formula & space group & system & method & result \\
\hline
Ir₈Ni₇La₁₆PbO₄₈ & P1̄ & - & r2SCAN+U & density 8.45 g/cm^3; decomposition energy ΔE_d (compound minus competing phases) 24 meV atom⁻¹; D(E_F) 0.13 per eV per atom \\
VMg₆O₈ & Fm3̄m & neutral vanadium vacancy, μ_V at the V-rich limit & r2SCAN+U & energy of formation 9.1 eV \\